Within DFT-r2SCAN, tetragonal lithium tetrachlorogallate [I-4, No. 82] is found to have a mean atomic volume of 27.0 Å^3/atom.